Computed values

| Formula | Space group | Functional | Result |
|---|---|---|---|
| CaAl2Si2-type BaCd2As2 | - | hybrid DFT (HSE06) | optical dielectric constant 11.0; index of refraction 3.32; n_max − n_min 0.175; sub-bandgap reflectance 0.288; electronic polarizability 25.0 Å³ per formula unit |
| BaCuO2 | Cmcm | r²SCAN and HSE06 | optical dielectric constant 4.06; ionic part of the relative permittivity 18.5; index of refraction 2.01; n_max − n_min 0.223; sub-bandgap reflectance 0.113; electronic polarizability 7.81 Å³ per formula unit |
| Ba4SbPO | I4mm, no. 107 | r²SCAN and r²SCAN+rVV10 | optical dielectric constant 7.56; ionic part of the relative permittivity 24.6; index of refraction 2.75; n_max − n_min 0.050; sub-bandgap reflectance 0.218; electronic polarizability 39.0 Å³ per formula unit |
| hexagonal LiZnSb | P63mc | hybrid DFT (HSE06) | optical dielectric constant 13.7; index of refraction 3.71; n_max − n_min 0.133; sub-bandgap reflectance 0.331; electronic polarizability 11.7 Å³ per formula unit |
| Ca2Ru2O7 | Ima2 | hybrid DFT (HSE06) | optical dielectric constant 7.44; index of refraction 2.73; n_max − n_min 0.228; sub-bandgap reflectance 0.215; electronic polarizability 21.7 Å³ per formula unit |
| calcium magnesium iron hydride (Ca4Mg4Fe3H22) | P-43m, no. 215 | DFT (r2SCAN) | optical dielectric constant 4.35; ionic part of the relative permittivity 10.1; index of refraction 2.09; n_max − n_min 0.000; sub-bandgap reflectance 0.124; electronic polarizability 36.8 Å³ per formula unit |
| barium yttrium selenide (BaY2Se4) | Cmcm, no. 63 | r²SCAN and r²SCAN+rVV10 | optical dielectric constant 6.26; ionic part of the relative permittivity 9.78; index of refraction 2.50; n_max − n_min 0.046; sub-bandgap reflectance 0.184; electronic polarizability 30.7 Å³ per formula unit |
| AgNb(PO4)2 | C2/m | DFT (r2SCAN) | optical dielectric constant 3.31; ionic part of the relative permittivity 6.86; index of refraction 1.82; n_max − n_min 0.098; sub-bandgap reflectance 0.084; electronic polarizability 18.8 Å³ per formula unit |